Simulation summary

Within r2SCAN meta-GGA, Ti3Au2In in P4/mmm is found to have a mean atomic volume of 18 Å³ per atom.
Within r2SCAN meta-GGA, rhombohedral Rb$_{3}$PO$_{3}$S in R3c is found to have a mean atomic volume of 23 Å³ per atom.
Within r2SCAN meta-GGA, monoclinic Na$_{3}$Sm$_{2}$TmS$_{6}$ (sodium samarium thulium sulfide) in C2/m is found to have a mean atomic volume of 23 Å³ per atom.
Within r2SCAN meta-GGA, tetragonal FeCoNi$_{6}$ intermetallic in P4/mmm is found to have a mean atomic volume of 11 Å³ per atom.